Simulation summary

With r²SCAN, we obtain for NbPd12In3 (space group P4/mmm) a g(EF) of 0.35 per eV per atom.
Calculations on Ni₄CuAl (space group P1̄) with r²SCAN yield a g(EF) of 0.80 per eV per atom.
With r²SCAN, we obtain for Zn₂Ga₅ (space group C2/c) a g(EF) of 0.31 per eV per atom.
Calculations on PdAuGe₂ (space group P2₁/m) with r²SCAN yield a g(EF) of 0.29 per eV per atom.
Calculations on Zr₆MoRu₅ (space group Cmmm) with r²SCAN yield a g(EF) of 0.38 per eV per atom.
Calculations on Zr₂CoAu (space group Amm2) with r²SCAN yield a g(EF) of 0.40 per eV per atom.
Calculations on La2Rh4Sn3Ge (space group P-4m2) with r²SCAN yield a g(EF) of 0.60 per eV per atom.
With r2SCAN+rVV10, we obtain for GaSn₄Te₅ (space group Immm) a g(EF) of 0.34 per eV per atom.